Computed values

According to rev-vdW-DF2, Mo-substitutional Ga in freestanding ML 2H-MoS2 (remark: a lower bound, as the guest's own compounds aren't counted; not checked against measurements) has an uncharged-defect formation energy (Mo-rich, μ_Ga from solid Ga) of 4.91 eV and an uncharged-defect formation energy (S-rich, μ_Ga from solid Ga) of 2.24 eV. At the rev-vdW-DF2 level, single S vacancy in a freestanding 1T-SnS2 monolayer (remark: not checked against measurements) shows a neutral defect formation energy (α-sulfur reference) of 1.58 eV, a ΔEf, neutral charge state, Sn-rich conditions of 1.02 eV and a ΔEf, neutral charge state, S-rich conditions of 1.58 eV. At the r2SCAN+rVV10 level, Re on Hf's site beside a vacancy of S in free-standing monolayer 1T-HfS2 (remark: a lower bound, as the guest's own compounds aren't counted; not checked against measurements) shows a zero-charge defect formation energy, hafnium-rich growth conditions, bulk hcp Re as reference phase of 5.34 eV and a zero-charge defect formation energy, sulfur-rich growth conditions, bulk hcp Re as reference phase of 2.74 eV. According to hybrid DFT (HSE06), substitutional C on the Se site in freestanding 1T-ZrSe2 monolayer (remark: depends on the cell's size; not checked against measurements) has a formation energy when neutral (from graphite and solid Se) of 4.58 eV. According to rev-vdW-DF2, W-substitutional Ni in freestanding ML 2H-WSe2 (remark: not checked against measurements) has an energy to form the neutral defect, taking Ni(fcc) and W(bcc) as reference states of 3.32 eV. According to hybrid DFT (HSE06), substitutional O on the S site in freestanding 1T-ZrS2 monolayer (remark: a lower bound, as the guest's own compounds aren't counted; not checked against measurements) has a neutral dopant formation energy in Zr-rich conditions with O2(g) as the O reference of -4.93 eV and a neutral dopant formation energy in S-rich conditions with O2(g) as the O reference of -2.28 eV. According to hybrid DFT (HSE06), S-substitutional Br in freestanding ML 2H-WS2 (remark: a lower bound, as the guest's own compounds aren't counted; not checked against measurements) has an uncharged-defect formation energy (W-rich, μ_Br from solid Br) of 0.90 eV and an uncharged-defect formation energy (S-rich, μ_Br from solid Br) of 2.28 eV. According to r2SCAN+rVV10, Mo-substitutional Ru in freestanding ML 2H-MoSe2 (remark: a lower bound, as the guest's own compounds aren't counted; not checked against measurements) has a zero-charge defect formation energy, molybdenum-rich growth conditions, bulk hcp Ru as reference phase of 2.33 eV and a zero-charge defect formation energy, selenium-rich growth conditions, bulk hcp Ru as reference phase of 0.29 eV. At the hybrid DFT (HSE06) level, O_Se in free-standing monolayer Janus 2H-WSSe (remark: not checked against measurements) shows a neutral defect formation energy referenced to O2 gas and solid Se of -1.65 eV. At the rev-vdW-DF2 level, the O adatom on the S side of free-standing monolayer Janus 2H-MoSSe (remark: not checked against measurements) shows a neutral-state formation energy with gaseous O2 as the reference phase of -0.58 eV. At the hybrid DFT (HSE06) level, O on Te's site in free-standing monolayer 2H-MoTe2 (remark: a lower bound, as the guest's own compounds aren't counted; not checked against measurements) shows a neutral dopant formation energy in Mo-rich conditions with O2(g) as the O reference of -1.90 eV and a neutral dopant formation energy in Te-rich conditions with O2(g) as the O reference of -1.40 eV. According to r2SCAN+rVV10, substitutional Bi on the Se site in freestanding 1T-PtSe2 monolayer (remark: not checked against measurements) has a neutral formation energy referenced to solid Bi and solid Se of 1.20 eV.